Simulation summary

Zn on Al's site next to interstitial H in alpha-Al2O3 (space group R-3c) (charge +1, spin 1/2, about C1 symmetry, nucleus: O with 3 Al at 1.89 to 1.98 Å, with the most spin) was studied in r2SCAN on HSE06 geometries, where its quadrupole coupling eQVzz/h of ¹⁷O equals -9.63 MHz and its net spin on the atom (in its Voronoi cell) equals 0.609 electrons. Iridium at an interstitial site (Ir_i) in monoclinic HfO2 (charge 0, spin 1/2, about C1 symmetry, nucleus: O with 3 Hf at 2.13 to 2.22 Å and 1 Ir at 2.15 Å, 2.15 Å from the atom with the most spin) was studied in r2SCAN on HSE06 geometries (remark: this charge is never the stable one), where its quadrupole coupling eQVzz/h of ¹⁷O equals -3.66 MHz and its net spin on the atom (in its Voronoi cell) equals 0.133 electrons.